Simulation summary

Fe2HfAl [Fm-3m], no spin
functional: DFT-r2SCAN
theoretical energy gap: 0.00 eV